## second transition state in the aqueous oxidation of the Si-Ge bond of Si(OSiH3)3-GeH3 (a cluster model of SiGe under its native oxide) by H2O2, 3 further explicit waters, etchant at 1 mol/L, multistep oxidation; at this point: Ge-O forms, Si-Ge breaks, O-O breaks and 2 H transfers
B3LYP-D4/C-PCM results
interatomic distance r(Si-Ge) for the bond to the departing group: 2.466 Å
magnitude of the unstable-mode frequency: 568 1/cm

## a-SiO2 with a surface OH coverage of 4.1 per nm², HfI4 adsorbed on a full inhibitor layer of trimethoxy(propyl)silane (bound by Si(nPr)(OMe)3 + H* → SiC5H13O2* + CH4O; 2.8 per nm²), less one molecule per cell,, 1.45 nm² surface unit cell
r²SCAN+rVV10 results
remark: one patch of a glass that a learned potential made; the slab has a lower form
shortest distance from the molecule's Hf to an inhibitor's O: 2.31 Å
vertical distance of the precursor's Hf above the undisturbed layer's highest heavy atom: 0.1 Å
Bader charge of the adsorbate: -0.01 e